Simulation summary

PdPt2Fe3 (P2/m, #10), (001)-oriented surface, d_slab = 6.5 Å | PBEsol+DMFT | largest paramagnetic-state d-shell local moment at long times: 2.850 μ_B | max. d-shell μ_inst: 2.983 μ_B
V2HfO6 (C2/m, #12), (110)-oriented surface, d_slab = 6.5 Å | PBEsol+DMFT | largest paramagnetic-state d-shell local moment at long times: 0.980 μ_B | max. d-shell μ_inst: 1.573 μ_B
NiS2 (nickel disulfide), (100) surface slab, approximately 9 Å thick | PBEsol+DMFT | largest paramagnetic-state d-shell local moment at long times: 0.318 μ_B | max. d-shell μ_inst: 1.101 μ_B | mass enhancement factor: 1.629
Al2Nb3C (P4132, #213), substitutional Ni on the Al site, 1 out of 8 | PBEsol+DMFT | largest paramagnetic-state d-shell local moment at long times: 0.050 μ_B | max. d-shell μ_inst: 1.700 μ_B
NiLaO3 (C2/c, #15), (010)-oriented surface, d_slab = 5.4 Å | PBEsol+DMFT | largest paramagnetic-state d-shell local moment at long times: 0.976 μ_B | max. d-shell μ_inst: 1.367 μ_B
AlCuAuMn (F-43m, #216), neutral vacant Al site, supercell of 32 atoms | PBEsol+DMFT | largest paramagnetic-state d-shell local moment at long times: 3.689 μ_B | max. d-shell μ_inst: 3.792 μ_B
B2 TiRu (Pm-3m), Pb substituting for Ru, 25% Pb | PBEsol+DMFT | largest paramagnetic-state d-shell local moment at long times: 0.162 μ_B | max. d-shell μ_inst: 1.607 μ_B
ZnRuSr2O6 (I4/m, #87) | PBEsol+DMFT | largest paramagnetic-state d-shell local moment at long times: 1.425 μ_B | max. d-shell μ_inst: 2.100 μ_B
Ga2NiSc (Cmcm, #63), (010)-oriented surface, d_slab = 4.7 Å | PBEsol+DMFT | largest paramagnetic-state d-shell local moment at long times: 0.091 μ_B | max. d-shell μ_inst: 1.005 μ_B | mass enhancement factor: 1.130
CdI2-type nickel dioxide, substitutional Br on the O site, 8.33% Br doping | PBEsol+DMFT | largest paramagnetic-state d-shell local moment at long times: 0.295 μ_B | max. d-shell μ_inst: 1.237 μ_B
ZrNbMn4 (F-43m), Ti substituting for Nb, 1 in 4 | PBEsol+DMFT | largest paramagnetic-state d-shell local moment at long times: 0.777 μ_B | max. d-shell μ_inst: 2.164 μ_B
chromium aluminum carbide MAX phase (P63/mmc, #194) | PBEsol+DMFT | largest paramagnetic-state d-shell local moment at long times: 0.349 μ_B | max. d-shell μ_inst: 1.933 μ_B
AlCu3S4 (I-42m, #121) | PBEsol+DMFT | largest paramagnetic-state d-shell local moment at long times: 0.038 μ_B | max. d-shell μ_inst: 0.486 μ_B
Al3Cu2NiY3 (P31m, #157), neutral Cu antisite on the Y site, supercell of 27 atoms | PBEsol+DMFT | largest paramagnetic-state d-shell local moment at long times: 0.059 μ_B | max. d-shell μ_inst: 0.995 μ_B
GaCo2Ir (F-43m, #216) | PBEsol+DMFT | largest paramagnetic-state d-shell local moment at long times: 1.752 μ_B | max. d-shell μ_inst: 1.963 μ_B
MnPdLaGe2 (I-4m2, #119), neutral Pd antisite on the La site, supercell of 25 atoms | PBEsol+DMFT | largest paramagnetic-state d-shell local moment at long times: 3.523 μ_B | max. d-shell μ_inst: 3.678 μ_B
Ir3MnLa2P4 (P-4m2, #115), substitutional Mo on the Mn site, 1 out of 4 | PBEsol+DMFT | largest paramagnetic-state d-shell local moment at long times: 3.070 μ_B | max. d-shell μ_inst: 3.328 μ_B
α-osmium tetraphosphide (P21/c, #14), substitutional Mn on the Os site, 1 out of 6 | PBEsol+DMFT | largest paramagnetic-state d-shell local moment at long times: 1.180 μ_B | max. d-shell μ_inst: 1.923 μ_B
Ga2PdLaGe (C2, #5) | PBEsol+DMFT | largest paramagnetic-state d-shell local moment at long times: 0.012 μ_B | max. d-shell μ_inst: 0.736 μ_B | mass enhancement factor: 1.006
Sn3TiS4Se4 (C2, #5) | PBEsol+DMFT | largest paramagnetic-state d-shell local moment at long times: 0.047 μ_B | max. d-shell μ_inst: 1.417 μ_B
VCo, (110) surface slab, approximately 10 Å thick | PBEsol+DMFT | largest paramagnetic-state d-shell local moment at long times: 0.977 μ_B | max. d-shell μ_inst: 2.206 μ_B | mass enhancement factor: 2.073
Ir4FeRu4 (I4/mmm, #139), (100)-oriented surface, d_slab = 8.0 Å | PBEsol+DMFT | largest paramagnetic-state d-shell local moment at long times: 1.986 μ_B | max. d-shell μ_inst: 2.498 μ_B
Co2ZrY2 (Immm, #71) | PBEsol+DMFT | largest paramagnetic-state d-shell local moment at long times: 0.119 μ_B | max. d-shell μ_inst: 1.427 μ_B | mass enhancement factor: 1.160
ZnMn2C (R-3m, #166) | PBEsol+DMFT | largest paramagnetic-state d-shell local moment at long times: 1.886 μ_B | max. d-shell μ_inst: 2.581 μ_B